gaseous P(OH)3, name: trihydroxyphosphine / ωB97M-V//ωB97X-D3(BJ) / P 3p AO contribution to the excess-electron MO (fragmented anion): 68 % / O 2p AO contribution to the excess-electron MO (fragmented anion): 26 % / contribution from outside the free atoms' occupied shells to the added electron's orbital in the fragmented anion: 6 % / excess-electron orbital RMS radius, dissociated anion: 1.8 Å